DFT results

When AlIrMg (No. 189) is calculated with r2SCAN (remark: metallic, and in good metals electrons carry most of the heat), the bulk over shear modulus is 3.10, the longitudinal sound speed is 4.74 km/s, the transverse sound speed is 2.25 km/s, the mean sound speed is 2.53 km/s, the Debye temperature is 298 K and the minimum lattice thermal conductivity is 0.80 W/(m K). When Rh₅CoNb₂ (No. 38) is calculated with r2SCAN, the magnetic moment is 0.00 μB/atom. When Ru₂GdB₂ (No. 70) is calculated with r2SCAN, the electrons per atom (filled shells, Gd 5d) is 1.8, the band centre from the Fermi level (filled shells, Gd 5d) is -2.69 eV, the electrons per atom (filled shells, Gd 4f) is 7.1, the band centre from the Fermi level (filled shells, Gd 4f) is -4.99 eV, the electrons per atom (filled shells, Ru 4d) is 7.2 and the band centre from the Fermi level (filled shells, Ru 4d) is -2.69 eV. When In₃Pt₂PdSc₃ (No. 189) is calculated with r2SCAN, the bulk modulus is 116 GPa. When W4Mo (I4/m) is calculated with r2SCAN, the formation energy is 0.00 eV/atom. When NpMnKTe₃ (No. 11) is calculated with r²SCAN+rVV10, the electrons per atom (filled shells, K 3p) is 6.0, the band centre from the valence band top (filled shells, K 3p) is -14.55 eV, the electrons per atom (filled shells, Mn 3d) is 5.4, the band centre from the valence band top (filled shells, Mn 3d) is -3.72 eV, the electrons per atom (filled shells, Np 6d) is 2.1 and the electrons per atom (filled shells, Np 5f) is 4.2. We ran r2SCAN on LiRbSeO₄ (No. 173) and found that its distance to the next valence band is 0.00 eV. We ran r2SCAN on Cr₂V₃ (No. 139) and found that its formation energy is 0.02 eV/atom. We ran r²SCAN+U on LiMnPO₄ (LMP) (No. 62) and found that its electron effective mass is 0.55 m_e. We ran r²SCAN+rVV10 on Ra4SrBr10 (I4/m) and found that its volume is 38.8 Å³/atom. We ran r²SCAN+SOC on Na2BaSi4 (Ima2) and found that its valence spin splitting is 0.00 meV, its conduction spin splitting is 0.00 meV and its conduction spin splitting coefficient α is 0.06 eV Å. We ran r2SCAN on Sn₄Cu₂Ca₃ (No. 12) and found that its nearest neighbours (Cu–Sn) is 2.64 Å, its nearest neighbours (Ca–Cu) is 3.00 Å and its nearest neighbours (Ca–Sn) is 3.25 Å. When FeCrCaC₂ (No. 119) is calculated with r2SCAN, the largest spin moment within a sphere is 1.47 μB. We ran r2SCAN on NiRu3P8 (P2/m) and found that its mean Bader basin volume (Ni) is 10.3 Å³, its mean Bader basin volume (Ru) is 14.1 Å³ and its mean Bader basin volume (P) is 15.0 Å³. When Y2Ga3Si2 (C2/m) is calculated with r2SCAN, the shear modulus is 58.1 GPa, the Young's modulus is 141 GPa, the Poisson ratio is 0.21, the density is 5.49 g/cm³, the hydrostatic bulk modulus is 81.7 GPa and the universal anisotropy index is 0.24. We ran r2SCAN on V₂EuSr₂O₈ (No. 166) and found that its other spins edge below the valence band top is 3.85 eV and its other spins edge above the conduction band bottom is 0.15 eV. When In₂PtY₅ (No. 55) is calculated with r2SCAN, the nearest neighbours (Y–Pt) is 2.82 Å and the nearest neighbours (Y–In) is 3.19 Å. We ran r2SCAN on RbLiSO₃·2H₂O (No. 8) and found that its mean Bader basin volume (Rb) is 27.5 Å³, its mean Bader basin volume (Li) is 3.0 Å³, its mean Bader basin volume (H) is 1.8 Å³, its mean Bader basin volume (S) is 13.7 Å³ and its mean Bader basin volume (O) is 18.0 Å³. When CrVO4-type TiPO4 (Cmcm) is calculated with r²SCAN+U, the electrons per atom (filled shells, Ti 3d) is 2.1, the band centre from the valence band top (filled shells, Ti 3d) is -2.89 eV, the electrons per atom (filled shells, P 3p) is 1.0, the band centre from the valence band top (filled shells, P 3p) is -7.14 eV, the electrons per atom (filled shells, O 2p) is 5.0 and the band centre from the valence band top (filled shells, O 2p) is -4.83 eV. We ran r²SCAN+rVV10 on C₄H₈Li₂O₈ (No. 2) and found that its bulk modulus is 34 GPa. We ran r2SCAN on TlKCs₂F₆ (No. 225) and found that its mean Bader charge (Cs) is 0.93 e, its mean Bader charge (K) is 0.89 e, its mean Bader charge (Tl) is 1.90 e and its mean Bader charge (F) is -0.77 e. When AlInSrGe₂ (No. 156) is calculated with r2SCAN, the permittivity at 633 nm (ε1) is 21 and the permittivity at 633 nm (ε2) is 17. When SnTiZr₂O₈ (No. 3) is calculated with r2SCAN, the electrons per atom (filled shells, Zr 4d) is 1.7, the band centre from the valence band top (filled shells, Zr 4d) is -3.00 eV, the electrons per atom (filled shells, Ti 3d) is 1.9, the band centre from the valence band top (filled shells, Ti 3d) is -2.81 eV, the electrons per atom (filled shells, Sn 5s) is 0.6 and the band centre from the valence band top (filled shells, Sn 5s) is -6.19 eV. We ran r²SCAN+rVV10 on Bi₂AlLiFr₂ (No. 72) and found that its quadrupole coupling size (Bi) is 317 MHz and its highest NQR line (Bi) is 52.7 MHz. We ran r2SCAN on Sn₂Cu₂Ca (No. 12) and found that its nearest neighbours (Cu–Cu) is 2.52 Å, its nearest neighbours (Cu–Sn) is 2.60 Å and its nearest neighbours (Ca–Cu) is 3.12 Å. We ran r²SCAN+U on cryolite-type sodium hexafluoromanganate(III) and found that its mean Bader charge (Na) is 0.91 e, its mean Bader charge (Mn) is 2.04 e and its mean Bader charge (F) is -0.79 e. When V₂GdRb₃O₈ (No. 164) is calculated with r2SCAN, the mean spins with what they induce (Gd) is 7 μB. When SnF₄ (tin tetrafluoride) (No. 65) is calculated with HSE06, the calculated least direct gap is 5.78 eV, the calculated band gap with spin-orbit coupling is 5.77 eV and the calculated least direct gap with spin-orbit coupling is 5.79 eV. When Sr2Pd2Bi (Immm) is calculated with r²SCAN+rVV10, the permittivity at 633 nm (ε1) is 6.5 and the permittivity at 633 nm (ε2) is 17. We ran r2SCAN on V6FeNi (Pm-3) and found that its mean Bader charge (V) is 0.50 e, its mean Bader charge (Fe) is -1.49 e and its mean Bader charge (Ni) is -1.53 e. We ran r²SCAN+U on SnFeZnO₄ (No. 91) and found that its electrons per atom (filled shells, Sn 5p) is 0.9, its band centre from the valence band top (filled shells, Sn 5p) is -5.62 eV, its electrons per atom (filled shells, O 2p) is 5.2 and its band centre from the valence band top (filled shells, O 2p) is -4.19 eV. We ran r²SCAN+rVV10 on MnTe (manganese(II) telluride) (No. 62) and found that its electron mass (along a) is 2.4 m_e, its electron mass (along b) is 2.4 m_e and its electron mass (along c) is 3.0 m_e.